Computed values

Calculations on Sn2Ge4Te5S (Pm, no. 6) with TM (remark: doubtful: it includes the strain energy of another functional's geometry) yield an energy of mixing from SnGe2Te3 and SnGe2S3 in the P21/m structure of 0.031 meV/atom.